[HSE06 on r2SCAN geometries] amorphous GaZnO_x (Ga/Zn = 5/1), Ga atom (bonded to 4 O; 3.69 Å from the defect) at interstitial H (charge +1; as a hydroxyl; nearest metals Ga at 2.4 Å, Zn at 2.4 Å, Ga at 2.6 Å, Ga at 3.1 Å and Ga at 3.2 Å) (remark: such values missed their lab check; a learned potential made the glass): ⁷¹Ga QCC (C_Q) = 12.4 MHz
[ωB97M-V//r2SCAN+rVV10] SiH4 adsorbed on the hydroxylated (1-102) surface of α-Al2O3 carrying 4.1 terminal and 4.1 bridging OH per nm², coverage 0.82 per nm², intact (remark: not checked against measurements): Ead (negative values indicate attraction to the surface) = -0.57 eV